According to hybrid DFT (HSE06), intermetallic Ti2CuPtGa2 [P-6m2, #187] has a calculated energy gap of 0.00 eV.